DFT results

GeSc4Se7 [#164] by rev-vdW-DF2 -> ΔHf -1.44 eV per atom